Calculated properties

V3WRe5Al [I4/mmm], (103) surface | DFT (LDA) | surface energy per unit area: 3.8 J m⁻²
LiAuAl(311) surface [F-43m, #216] | DFT-r2SCAN | surface energy per unit area: 0.7 J m⁻²